Calculated properties

GGA-PBEsol gives a neutral W vacancy defect (site 2 of 2) in WMn₃O₆ in R3̄, #148 (40-atom cell, chemical potentials of the pure elements) (remark: not the ground state) a ΔE_f of 2.21 eV. PBEsol+DMFT gives A15 Cr₃Si a largest long-lived d-shell local moment in the paramagnetic state of 0.151 μ_B, a max. instantaneous d moment of 1.916 μ_B and a quasi-particle mass in units of the bare band mass of 1.242. r2SCAN+SOC gives a neutral Si vacancy defect in Zr₄SiC₂ in P2₁/m, #11 (supercell of 28 atoms) an electronic density of states near the Fermi level (within about 0.4 eV) of 0.525 states/eV per atom. PET-OMat-S (machine-learned potential) gives the (100) surface of Ni₂PtRu₃ in Pmma, #51 (d_slab = 5.6 Å) a surface energy per unit area of 2.40 J m⁻². HSE06 hybrid DFT gives BiLuO₄ in P2/c, #13 (remark: doubtful) an atomic volume of 12.6 Å³/atom. PBEsol+DMFT gives ZnIrMnTi in F4̄3m, #216 a largest long-lived d-shell local moment in the paramagnetic state of 2.824 μ_B and a max. instantaneous d moment of 3.162 μ_B. MACE-MPA-0 (machine-learned potential) predicts that TiSiC2 in P-4m2 has an incompressibility of 159 GPa. GGA-PBEsol gives Ta at the Ti position in Al₂Co₄NbTi in P4̄m2, #115 (on 1 of 4 sublattice sites) a substitution energy E_sub of 0.68 eV.